DFT results

Q: What does r2SCAN+rVV10 with HSE06 band edges give for the rhombohedral alumina(0001)/cubic rubidium selenide (111) interface?
A: The hole barrier from the film into the substrate is -4.28 eV and the electron barrier from the substrate into the film is 1.29 eV.